First-principles data

a-Al2O3 (7.2 OH/nm²), S atom (bonded to O and Al of the surface; accepting an H bond from O) of reacted atomic S (turned into HOS (with OH from the slab, on Al)), 0.90 nm⁻² coverage by r2SCAN ΔSCF on r2SCAN+rVV10 geometries (remark: its lab check passed, but had no case like this; one small patch, and a learned potential made the glass; the surface is metastable, as it has a lower form; other products may be lower; less sure, as electrons probably drifted into a level that the hole pulls down) => S 2p3/2 XPS binding energy referred to the vacuum level of the surface before adsorption and calibrated to a single measured peak 168.38 eV
hydroxylated monoclinic HfO2(-111), with 2.3 terminal OH and 2.3 bridging OH per nm², S atom (bonded to H and C, and to Hf of the surface; donating an H bond to O) of intact adsorbed BuSH, coverage 0.76 per nm² by r2SCAN ΔSCF on r2SCAN+rVV10 geometries (remark: its lab check passed, but had no case like this) => S 2p3/2 XPS binding energy referred to the vacuum level of the surface before adsorption and calibrated to a single measured peak 168.23 eV